First-principles data

Within SevenNet-0 (machine-learned potential), γ-CuBr is found to have a formation energy of -0.33 eV per atom. Measurements on it find a formation enthalpy of -104.3 kJ/mol (298 K). RbKS₃ (Cmc2₁, orthorhombic) was studied in DFT (LDA) (remark: doubtful: it includes the strain energy of another functional's geometry), where its formation energy equals -0.93 eV per atom. Within r2SCAN+rVV10, CoFe (P-6m2, hexagonal) (remark: doubtful: a missing or small moment may come from starting with too little spin, or none) is found to have a formation energy of 0.57 eV per atom. Within PBE+D3(BJ), In₃GaSe₃S (P3m1, trigonal) is found to have a formation energy of -0.51 eV per atom.